Calculated properties

We ran r2SCAN meta-GGA on cubic TiNbMoCo intermetallic (space group F-43m) (remark: metallic, and in good metals electrons carry most of the heat) and found that its K/G is 2.09, its longitudinal speed of sound is 6.11 km s⁻¹, its transverse sound velocity is 3.30 km s⁻¹, its Debye-averaged speed of sound is 3.68 km s⁻¹, its Debye temperature TD is 445 K and its minimum phonon thermal conductivity is 1.2 W m-1 K-1.
When orthorhombic calcium indium silicide Ca2InSi2 (space group Cmmm) is calculated with r2SCAN meta-GGA (remark: metallic, and in good metals electrons carry most of the heat), the K/G is 1.44, the longitudinal speed of sound is 5.19 km s⁻¹, the transverse sound velocity is 3.11 km s⁻¹, the Debye-averaged speed of sound is 3.44 km s⁻¹, the Debye temperature TD is 355 K and the minimum phonon thermal conductivity is 0.76 W m-1 K-1.
We ran r2SCAN meta-GGA on orthorhombic terbium cobalt germanide Tb2Co3Ge5 (space group Ibam) (remark: metallic, and in good metals electrons carry most of the heat) and found that its K/G is 3.35, its longitudinal speed of sound is 4.43 km s⁻¹, its transverse sound velocity is 2.05 km s⁻¹, its Debye-averaged speed of sound is 2.31 km s⁻¹, its Debye temperature TD is 272 K and its minimum phonon thermal conductivity is 0.74 W m-1 K-1.
When V2Ni9Zn (space group P4/mmm) is calculated with r2SCAN meta-GGA (remark: metallic, and in good metals electrons carry most of the heat), the K/G is 2.03, the longitudinal speed of sound is 6.47 km s⁻¹, the transverse sound velocity is 3.53 km s⁻¹, the Debye-averaged speed of sound is 3.93 km s⁻¹, the Debye temperature TD is 528 K and the minimum phonon thermal conductivity is 1.5 W m-1 K-1.
When hexagonal gallium aluminum telluride GaAlTe2 (space group P-6m2) is calculated with r2SCAN+rVV10, the K/G is 1.57, the longitudinal speed of sound is 3.16 km s⁻¹, the transverse sound velocity is 1.86 km s⁻¹, the Debye-averaged speed of sound is 2.06 km s⁻¹, the Debye temperature TD is 195 K and the minimum phonon thermal conductivity is 0.39 W m-1 K-1.
When tetragonal TiRh4Zn3 intermetallic (space group I4/mmm) is calculated with r2SCAN meta-GGA (remark: metallic, and in good metals electrons carry most of the heat), the K/G is 2.48, the longitudinal speed of sound is 5.58 km s⁻¹, the transverse sound velocity is 2.86 km s⁻¹, the Debye-averaged speed of sound is 3.20 km s⁻¹, the Debye temperature TD is 400 K and the minimum phonon thermal conductivity is 1.1 W m-1 K-1.
When orthorhombic La4SiO8 (space group Pnma) is calculated with r2SCAN meta-GGA, the K/G is 2.68, the longitudinal speed of sound is 5.50 km s⁻¹, the transverse sound velocity is 2.75 km s⁻¹, the Debye-averaged speed of sound is 3.08 km s⁻¹, the Debye temperature TD is 368 K and the minimum phonon thermal conductivity is 0.99 W m-1 K-1.
When monoclinic SrMg3In2 intermetallic (space group C2/m) is calculated with r2SCAN meta-GGA (remark: metallic, and in good metals electrons carry most of the heat), the K/G is 1.87, the longitudinal speed of sound is 4.00 km s⁻¹, the transverse sound velocity is 2.24 km s⁻¹, the Debye-averaged speed of sound is 2.49 km s⁻¹, the Debye temperature TD is 245 K and the minimum phonon thermal conductivity is 0.52 W m-1 K-1.
When monoclinic CsCdPO4 (space group P21) is calculated with r2SCAN meta-GGA, the K/G is 2.27, the longitudinal speed of sound is 3.28 km s⁻¹, the transverse sound velocity is 1.73 km s⁻¹, the Debye-averaged speed of sound is 1.93 km s⁻¹, the Debye temperature TD is 221 K and the minimum phonon thermal conductivity is 0.55 W m-1 K-1.
When tetragonal Ti2Rh9Ir intermetallic (space group P4/mmm) is calculated with r2SCAN meta-GGA (remark: metallic, and in good metals electrons carry most of the heat), the K/G is 1.75, the longitudinal speed of sound is 6.25 km s⁻¹, the transverse sound velocity is 3.56 km s⁻¹, the Debye-averaged speed of sound is 3.96 km s⁻¹, the Debye temperature TD is 489 K and the minimum phonon thermal conductivity is 1.3 W m-1 K-1.
When trigonal chromium iron antimonide CrFe3Sb4 (space group P-3m1) is calculated with r2SCAN meta-GGA (remark: metallic, and in good metals electrons carry most of the heat), the K/G is 1.60, the longitudinal speed of sound is 4.29 km s⁻¹, the transverse sound velocity is 2.51 km s⁻¹, the Debye-averaged speed of sound is 2.78 km s⁻¹, the Debye temperature TD is 309 K and the minimum phonon thermal conductivity is 0.72 W m-1 K-1.
We ran r2SCAN+rVV10 on NbSiTe (space group P4/nmm) (remark: metallic, and in good metals electrons carry most of the heat) and found that its K/G is 1.66, its longitudinal speed of sound is 4.06 km s⁻¹, its transverse sound velocity is 2.35 km s⁻¹, its Debye-averaged speed of sound is 2.61 km s⁻¹, its Debye temperature TD is 281 K and its minimum phonon thermal conductivity is 0.64 W m-1 K-1.